{"compound": "gas-phase protolysis of Rh(hfac)(CO)2 by HI to RhI(CO)2 + H(hfac)", "system": "Hhfac: hexafluoroacetylacetone (enol), hfac: hexafluoroacetylacetonate", "method": "ωB97X-D3(BJ)", "Rh–O interatomic distance for the bond that reacts in the first reactant [Å]": 2.05, "Rh-O Mayer BO (reacting bond, reactant 1)": 0.74, "atomic charge of Rh in the first reactant from Hirshfeld population analysis [e]": 0.25, "internuclear distance of the reacting H–I bond in the second reactant [Å]": 1.61, "MBO(H–I) for the reacting bond in the second reactant": 0.99}
{"compound": "gas-phase protolysis Rh(acac)(cod) + (CH3)2NNH2 → Rh(CH3N(CH3)NH)(cod) + Hacac", "system": "Hacac: acetylacetone (enol), acac: acetylacetonate, cod: 1,5-cyclooctadiene", "method": "ωB97X-D3(BJ)", "Rh–O interatomic distance for the bond that reacts in the first reactant [Å]": 2.05, "Rh-O Mayer BO (reacting bond, reactant 1)": 0.70, "atomic charge of Rh in the first reactant from Hirshfeld population analysis [e]": 0.34, "internuclear distance of the reacting H–N bond in the second reactant [Å]": 1.01, "MBO(H–N) for the reacting bond in the second reactant": 0.99}